Li2TlAsI6 (R-3)
functional: MS0
remark: doubtful: it includes the strain energy of another functional's geometry
formation enthalpy: -0.81 eV per atom

Ta3NbMo2 (P4/mmm)
functional: DFT-r2SCAN
formation enthalpy: -0.13 eV per atom

BaSe2 (C2/c)
functional: optB88-vdW
formation enthalpy: -1.48 eV per atom

In5AlSb6 (P31m, #157)
functional: PET-OMAD-S+D3(BJ) (machine-learned potential)
formation enthalpy: 0.01 eV per atom